Simulation summary

At the r2SCAN molecular dynamics level, one impact of a neutral 50 eV Ar atom on bare Al(100) (incident along the normal, aimed at a point 0.1 Å from the highest Al atom, on a line that passes 0.10 Å from Al at the top and 1.90 Å from Al 2.1 Å below the top, slab at 0 K, depths below the host's highest atom, negative above it) (remark: one trajectory, not a mean) shows a kinetic energy carried by the projectile 31.5 fs into the trajectory of 1.58 eV, a kinetic energy carried by the projectile 61 fs into the trajectory of 0.46 eV, a kinetic energy carried by the projectile 146.3 fs into the trajectory of 0.68 eV, a kinetic energy carried by the projectile 196.9 fs into the trajectory of 2.00 eV, a kinetic energy carried by the projectile 215.8 fs into the trajectory of 2.33 eV and a kinetic energy carried by the projectile 253.5 fs into the trajectory of 2.50 eV.

At the r2SCAN molecular dynamics level, one impact of a neutral 50 eV Ar atom on bare α-quartz SiO2(0001), closed by siloxane bridges (incident along the normal, on a line that passes 1.66 Å from O at the top and 1.59 Å from O 0.2 Å below the top, slab at 0 K, depths below the host's highest atom, negative above it) (remark: the total energy wasn't well conserved; one trajectory, not a mean) shows a kinetic energy carried by the projectile 28.4 fs into the trajectory of 34.13 eV, a kinetic energy carried by the projectile 33.5 fs into the trajectory of 34.40 eV, a kinetic energy carried by the projectile 44.2 fs into the trajectory of 20.38 eV, a kinetic energy carried by the projectile 51.6 fs into the trajectory of 10.40 eV, a kinetic energy carried by the projectile 177.1 fs into the trajectory of 0.04 eV and a kinetic energy carried by the projectile 382.2 fs into the trajectory of 0.12 eV.